NH2NH adsorbed on Ru(10-15) precovered with 1.2 dmbd per nm², 1.69 nm² cell, dmbd: 2,3-dimethylbutadiene / optB88-vdW//rev-vdW-DF2 (remark: the same calculation in rev-vdW-DF2 missed its lab check on clean surfaces; the clean surface was searched harder than the layer; the clean surface's cell may differ in width) / change in adsorption energy from the clean surface (positive if weaker): 0.20 eV
CHOH* on Rh(111) with C5H5 preadsorbed at 1.9 nm⁻², slab cell with a surface area of 1.57 nm² / RPBE//rev-vdW-DF2 (remark: the same calculation in rev-vdW-DF2 missed its lab check on clean surfaces; the clean surface's cell may differ in width) / change in adsorption energy from the clean surface (positive if weaker): 0.12 eV